Calculated properties

r2SCAN+rVV10 predicts that Ca3MgI2Br6 (C2/m) has a cell volume per atom of 32.8 Å³ per atom.

r2SCAN+rVV10 predicts that Hf2GaTe (Cmcm) has an absorptive part of the interband relative permittivity at 3 eV of 11 and an absorptive part of the interband relative permittivity at 5 eV of 9.7.

r2SCAN+U+rVV10 predicts that K2InTiCl6 (P-1) has a cell volume per atom of 28.5 Å³ per atom.

r2SCAN predicts that Sr4Pd2Ag3 (C2/m) has a Fermi-level DOS projected onto Sr 4d orbitals (per eV per Sr atom) of 0.59, a Fermi-level DOS projected onto Pd 4d orbitals (per eV per Pd atom) of 0.12 and a Fermi-level DOS projected onto Ag 4d orbitals (per eV per Ag atom) of 0.043.

HSE06 gives RbK5Br6 (C2/m) a theoretical band-gap energy of 5.64 eV.

r2SCAN predicts that Rb2HPO3 (Pnma) has a number of electrons in occupied 2p states per O atom of 5.1 and a barycentre of the filled part of the O 2p band referenced to the valence band edge Ev of -2.02 eV.

r2SCAN predicts that Sc4Cu2ZnGa (R-3m) has a plasma frequency ωp of 4.06 eV, a r.m.s. Fermi speed of 4.21 ×10⁵ m/s, a λ × ρ0 of 13.3 ×10⁻¹⁶ Ω m², a smallest principal plasma frequency of 4.06 eV, an ωp,max of 4.08 eV and a product of resistivity and electron mean free path along the most favourable axis of 13.1 ×10⁻¹⁶ Ω m².

r2SCAN+rVV10 gives the 99Ru Mössbauer spectrum of BaSrRu2Si2 (P4mm) a Ru IS vs. Ru metal of -0.32 mm/s, a Ru Mössbauer quadrupole coupling constant e²qQ of 0.78 mm/s, a principal component of the electric field gradient at the ruthenium site of 10.1 ×10²¹ V/m² and an asymmetry parameter of the electric field gradient at Ru of 0.05.

r2SCAN+rVV10 predicts that Cs3HoEr2Te6 (C2/m) has an electron effective mass me* along the b direction of 0.39 m_0, an effective electron mass in the a direction of 0.39 m_0 and an electron effective mass perpendicular to the ab plane of 0.58 m_0.

r2SCAN predicts that Ti5CuSb3 (P63/mcm) has a reflectance at 450 nm of 39 %, a reflectance at 550 nm of 47 %, a reflectance at 633 nm of 53 % and a reflectance at 650 nm of 54 %.

r2SCAN+rVV10 shifted to the HSE06 gap predicts that C12H17NS (P21) has a static index of refraction (electronic only) of 1.75, an ion-clamped dielectric constant of 3.07, a real part of the complex refractive index at 589 nm of 1.79, a long-wavelength birefringence of 0.207, a birefringence Δn at 589 nm of 0.239 and an Abbe no. of 25.

r2SCAN predicts that La2Ni3PtGa4 (P-4m2) has a cell volume per atom of 17.9 Å³ per atom.

r2SCAN gives Sr2Pd2Al (C2/c) an absorptive part of the interband relative permittivity at 3 eV of 5.4 and an absorptive part of the interband relative permittivity at 5 eV of 3.9.

r2SCAN gives TaVMo2 (P4/mmm) a cell volume per atom of 15.5 Å³ per atom.

r2SCAN+U gives GaVO3 (Cmcm) an elastic stiffness constant C44 of 75.9 GPa, an elastic stiffness constant C55 of 53.3 GPa and an elastic stiffness constant C66 of 136 GPa.

r2SCAN gives Ba2OsH6 (Fm-3m) an average Bader volume of Ba of 26.4 Å^3, an average Bader volume of Os of 19.2 Å^3 and an average Bader volume of H of 9.8 Å^3.